DFT results

[HSE06 on r²SCAN geometries] amorphous oxide with a metal composition of In:Ga:Zn = 2:1:3, Zn atom (bonded to 4 O at 1.85 to 2.35 Å), quenched structure 7, no defects (remark: such values missed their lab check; a learned potential made the glass): C_Q(⁶⁷Zn) = 50.2 MHz
[HSE06 on r²SCAN geometries] amorphous Ga-Zn-O with Ga:Zn = 1:2, Zn atom (bonded to 4 O at 1.88 to 2.10 Å) (the higher in coupling of 2 such), quenched structure 7, no defects (remark: such values missed their lab check; a learned potential made the glass): C_Q(⁶⁷Zn) = 32.1 MHz
[HSE06 on r²SCAN geometries] amorphous Ga-Zn-O with Ga:Zn = 2:1, Zn atom (bonded to 5 O; 2.55 Å from the defect) at interstitial H (charge -1; as a hydroxyl; nearest metals Zn at 2.4 Å, Ga at 2.4 Å, Ga at 2.4 Å, Zn at 2.5 Å and Ga at 2.6 Å) (remark: such values missed their lab check; a learned potential made the glass; metals trap two of the electrons; includes a lasting rearrangement of the glass): C_Q(⁶⁷Zn) = 10.6 MHz
[DFT (r2SCAN)] amorphous Ga-Zn oxide (Ga:Zn = 1:5), Zn atom (bonded to 5 O at 1.93 to 2.14 Å), defect-free, quenched sample 3 (remark: such values missed their lab check; a learned potential made the glass): C_Q(⁶⁷Zn) = 6.6 MHz, asymmetry η_Q of the quadrupole coupling tensor = 0.45
[DFT (r2SCAN)] amorphous In-Zn oxide (In:Zn = 1:5), Zn atom (bonded to 4 O; 1.86 Å from the defect) at an O vacancy (charge +2; the missing O was bonded to 4 Zn; nearest metals Zn at 1.9 Å, Zn at 2.0 Å, Zn at 2.1 Å, Zn at 2.9 Å and Zn at 3.3 Å) (remark: such values missed their lab check; a learned potential made the glass): C_Q(⁶⁷Zn) = 14.8 MHz, asymmetry η_Q of the quadrupole coupling tensor = 0.61
[DFT (r2SCAN)] amorphous Ga-Zn-O with Ga:Zn = 1:1, Zn atom (bonded to 4 O; 3.54 Å from the defect) at an O vacancy holding two H (charge 0; as two H on metals; the missing O was bonded to 2 Ga and 1 Zn; nearest metals Ga at 1.7 Å, Ga at 2.0 Å, Zn at 2.4 Å, Zn at 3.0 Å and Zn at 3.3 Å) (remark: such values missed their lab check; a learned potential made the glass): C_Q(⁶⁷Zn) = 25.1 MHz, asymmetry η_Q of the quadrupole coupling tensor = 0.56
[LAK on r²SCAN geometries] amorphous In-Zn oxide (In:Zn = 1:2), Zn atom (bonded to 4 O; 3.41 Å from the defect) at an O vacancy (charge 0; the missing O was bonded to 1 In and 3 Zn; nearest metals Zn at 1.5 Å, Zn at 1.7 Å, Zn at 1.8 Å, In at 2.8 Å and In at 2.9 Å) (remark: such values missed their lab check; a learned potential made the glass; the sign means little, as η is near 1): C_Q(⁶⁷Zn) = -11.4 MHz